Sn5C3 in P-43m, cubic by GGA-PBEsol → atomic volume 20 Å3/atom